[rev-vdW-DF2] cyclo-CH2CH2CH2CH2CH2CH2 adsorption structure on Ru(10-11) (remark: this method missed its lab check on binding energies): harmonic ΔG_ads at 200 °C, 10 Pa = 0.35 eV, harmonic ΔG_ads at 300 °C, 10 Pa = 0.58 eV, harmonic ΔG_ads at 400 °C, 10 Pa = 0.80 eV
[rev-vdW-DF2] Al(acac)(CH3)2/Mo(111) adsorption complex, acac: acetylacetonate (remark: this method missed its lab check on binding energies): harmonic ΔG_ads at 200 °C, 10 Pa = -1.52 eV, harmonic ΔG_ads at 300 °C, 10 Pa = -1.19 eV, harmonic ΔG_ads at 400 °C, 10 Pa = -0.86 eV